When a nonpolar o-phase (Pbcn) HfO2 (111) film with 4 layers of metal ions and vacuum on both sides (indexed on a 4.9 × 5.7 × 5.2 Å cell, bare) is calculated with PBEsol on r2SCAN+rVV10 geometries (remark: not checked against measurements), the energy of the parent bulk crystal relative to the bulk monoclinic (P21/c) phase is 133.1 meV per cation.
We ran r2SCAN on r2SCAN+rVV10 geometries on a free-standing (101) film of 12 cation layers cut from non-polar orthorhombic (Pbcn) ZrO2 (indexed on a 5.0 × 5.6 × 5.2 Å cell, bare) (remark: not checked against measurements) and found that its energy of the parent bulk crystal relative to the bulk monoclinic (P21/c) phase is 125.9 meV per cation.
We ran r2SCAN on r2SCAN+rVV10 geometries on a free-standing (001) film of 2 cation layers cut from polar orthorhombic (Pca21) Hf0.5Zr0.5O2 (polar axis c, Hf and Zr in alternate planes, bare, faces named by its polarization as cut) (remark: not checked against measurements) and found that its energy of the parent bulk crystal relative to the bulk monoclinic (P21/c) phase is 55.3 meV per cation.